substitutional Al_Hf defect at the (010) 180° domain wall of Pca2_1 Hf₀.₅Zr₀.₅O₂, polar layers in register with the tetragonal pattern kept, cation planes alternating along c, -1% biaxial strain normal to the polar axis, -1 charge state, defect at non-polar parent-cell coordinates (0, 0, 0), one defect per 53 Å² wall area | r2SCAN on r2SCAN+rVV10 geometries (remark: not checked against measurements; uncorrected for its images' field, which can attract the wall) | unsigned energy difference of the defect between the two domains: 0.000 eV
substitutional Si_Hf defect at the (010) 180° domain wall of Pca2_1 HfO₂, tetragonal pattern kept, polar layers in register, -2% biaxial strain across the polar axis, charge 0, defect at (0, 0, 0) of the non-polar parent cell, one defect per 52 Å² of wall | r2SCAN+rVV10 (remark: not checked against measurements) | unsigned energy difference of the defect between the two domains: 0.001 eV
proton bound to O at the head-to-tail 90° domain wall on (011) in polar orthorhombic (Pca21) Hf0.5Zr0.5O2, a twin that exchanges b and c, by the operation (a,c,b), cations ordered in planes that alternate along a, charge +1, defect at (0.25, 0.75, 0.75) of the non-polar parent's cell, 3-fold O site, one defect per 75 Å² of wall | PBEsol on r2SCAN+rVV10 geometries (remark: not checked against measurements; the periodic cell distorts the wall's potential step; uncorrected for its images' field, which can attract the wall) | unsigned energy difference of the defect between the two domains: 0.001 eV